DFT results

Crystal & Space group & System & Functional & Remark & Result \\
\hline
α-quartz SiO$_{2}$ & - & N substitutional on O complexed with a Mg substitutional on Si (N$_{\mathrm{O}}$–Mg$_{\mathrm{Si}}$), charge +1, spin 1, about C1 symmetry, nucleus: Si with 4 O at 1.59 to 1.83 Å, 2.92 Å from the atom with the most spin & HSE06 & - & net spin on the atom (in its Voronoi cell) 0.021 electrons; net s spin on the atom (in its PAW sphere) 0.003 electrons; net p spin on the atom (in its PAW sphere) 0.006 electrons; net d spin on the atom (in its PAW sphere) 0.005 electrons \\
diamond cubic Si & #227 & H at an interstitial site complexed with C at an interstitial site (H$_{\mathrm{i}}$–C$_{\mathrm{i}}$), charge 0, spin 1/2, about C1 symmetry, nucleus: Si with 1 C at 1.84 Å and 2 Si at 2.28 Å, with the most spin & HSE06 & - & net spin on the atom (in its Voronoi cell) 0.429 electrons; net s spin on the atom (in its PAW sphere) 0.021 electrons; net p spin on the atom (in its PAW sphere) 0.146 electrons; net d spin on the atom (in its PAW sphere) 0.001 electrons \\
4H-SiC & P63mc & Cu on Si's site, 4H polytype, charge -2, spin 1/2, on the hexagonal site of Si, about Cs symmetry, nucleus: Si with 4 C at 1.82 to 1.90 Å, 3.08 Å from the atom with the most spin, mean of 4 alike & DD-PBE0 on HSE06 geometries & - & net spin on the atom (in its Voronoi cell) 0.003 electrons \\
β-Si$_{3}$N$_{4}$ & - & Pt substitutional on Si (Pt$_{\mathrm{Si}}$), charge -1, spin 1/2, about C1 symmetry, nucleus: Si with 4 N at 1.66 to 1.75 Å, 3.18 Å from the atom with the most spin, mean of 2 alike & r2SCAN on HSE06 geometries & - & net spin on the atom (in its Voronoi cell) 0.009 electrons \\
monoclinic HfO2 & P21/c & Al on Hf's site next to N on O's site, charge +3, spin 1/2, on the O site with 3 Hf at a mean 2.08 Å, about C1 symmetry, nucleus: Hf with 7 O at 2.05 to 2.29 Å, 3.21 Å from the atom with the most spin & DD-PBE0 on HSE06 geometries & - & net spin on the atom (in its Voronoi cell) 0.011 electrons \\
InGaZnO$_{4}$ & #10 & F at an interstitial site complexed with F at an interstitial site (F$_{\mathrm{i}}$–F$_{\mathrm{i}}$), Ga and Zn ordered in rows, charge -1, spin 1/2, about Cs symmetry, nucleus: In with 6 O at 2.14 to 2.24 Å, 3.12 Å from the atom with the most spin & PBEsol on HSE06 geometries & this charge is never the stable one & net spin on the atom (in its Voronoi cell) -0.002 electrons \\